Calculated properties

compound, case, method, remark, "distance from the F atom to its nearest neighbour, Cu (charge +1) [Å]", displacement of the F atom from the lattice site (charge +1) [Å], "distance from the F atom to its nearest neighbour, Cu (charge 0) [Å]", displacement of the F atom from the lattice site (charge 0) [Å], "distance from the F atom to its nearest neighbour, Cu (charge -1) [Å]", displacement of the F atom from the lattice site (charge -1) [Å]
cuprite (copper(I) oxide), F(O), DD-RSH-CAM, this charge state isn't settled, 1.95, 0.03, 2.08, 1.49, 2.15, 1.69